| crystal | symmetry | case | theory | remark | result |
|---|---|---|---|---|---|
| Cu (copper) | No. 225 | Al solute atom at the (111) surface, close-packed, square-faceted A steps separated by 12.4 Å terraces on unreconstructed vicinal (557), one Al for every 7.6 Å of step | GGA-PBEsol | not checked against measurements | step binding energy (most stable step site vs. most stable terrace site, positive if the step is favored) -0.07 eV; change in step formation energy per unit length when Al moves from a terrace site to a step site 9 meV/Å; log10 of the step-to-terrace site occupancy ratio (most stable site of each, dilute Boltzmann estimate at 25 °C) -1.1; log10 of the step-to-terrace site occupancy ratio (most stable site of each, dilute Boltzmann estimate at 200 °C) -0.7; log10 of the step-to-terrace site occupancy ratio (most stable site of each, dilute Boltzmann estimate at 400 °C) -0.5 |
| Ru (ruthenium) | No. 194 | Si solute atom at the (0001) surface, close-packed B step with a triangular microfacet, on unreconstructed stepped (01-19) with terraces averaging 10.5 Å wide between alternating A- and B-type steps, one Si every 8.1 Å along the step | RPBE on rescaled PBEsol geometries | not checked against measurements | step binding energy (most stable step site vs. most stable terrace site, positive if the step is favored) 0.30 eV; change in step formation energy per unit length when Si moves from a terrace site to a step site -36 meV/Å; log10 of the step-to-terrace site occupancy ratio (most stable site of each, dilute Boltzmann estimate at 25 °C) 5.0; log10 of the step-to-terrace site occupancy ratio (most stable site of each, dilute Boltzmann estimate at 200 °C) 3.2; log10 of the step-to-terrace site occupancy ratio (most stable site of each, dilute Boltzmann estimate at 400 °C) 2.2 |